Computed values

1. Rb2CaH4, slab cut parallel to the (001) plane, thickness ≈ 15 Å, Br substituted for the outermost H: PBEsol thickness d from the bottommost to the topmost atom 13.12 Å, minimum distance d_min from a substitution site to any atom in the rest of the slab 2.925 Å
2. orthorhombic Al3SbAs2 [Cmc2_1, #36]: PBE computed bandgap 1.38 eV
3. Ca3GeO [Imma], Sb substituting for Ge, 1 in 6: PBEsol computed occupied-unoccupied gap 0.000 eV
4. monoclinic Ni2GeSi(001) surface [P2_1/m, #11], 11.5 Å thin film: LDA (remark: doubtful: it includes the strain energy of another functional's geometry) surface formation energy 1.74 J/m^2
5. hexagonal ZrMoN2 [P-6m2, #187]: PBE lowest zone-centre optic mode frequency (negative when imaginary) 120.5 cm-1
6. Ca2AgSi [Amm2], (010) surface, 5.9 Å film: LDA work function φ 3.08 eV
7. FeB-type ZrSi(010) surface, 5.7 Å thin film: PBEsol average distance from each atom to its closest neighbor 2.535 Å, film thickness measured between the outermost atomic centers 3.921 Å, shortest interatomic contact 2.403 Å
8. rhombohedral CuZnSe2 [R3m, #160], P_Se (next to 3 Cu and 1 Zn), 12.5% P-doped: PBEsol a-axis length 3.867 Å, lattice parameter c 19.11 Å, average of the 4 shortest interatomic distances from the doping site 2.265 Å, relative change in volume per atom -1.861 %
9. GeSi9 [I-4m2]: r2SCAN computed largest energy gap near the Fermi level 0.698 eV, computed occupied-unoccupied gap 0.698 eV
10. rhombohedral GeSb2Se2Te2 [R-3m, #166]: PBEsol heat of formation -0.07 eV atom⁻¹
11. BaSnS2, (010) film, about 12 Å thick: HSE06@PBE computed bandgap 2.43 eV
12. trigonal InGaSeTe [P3m1, #156], 2D sheet, 4-layer stack: LDA computed bandgap 0.28 eV
13. Nb2AlC MAX phase [P63/mmc], B substituting for C, 1 in 8: PET-OMat-S (machine-learned potential) energy of substitution 0.32 eV
14. rhombohedral LiMg2 [R32, #155]: PBE heat of formation -0.03 eV atom⁻¹
15. trigonal MoSTe [P3m1, #156]: LDA electronic DOS in a window of about ±0.4 eV centered on the Fermi energy 0.127 states/eV per atom
16. orthorhombic TiPtSi2 [Pmn2_1, #31]: MACE-MPA-0 (machine-learned potential) (remark: without LO-TO splitting) ω_max(Γ) 311 cm-1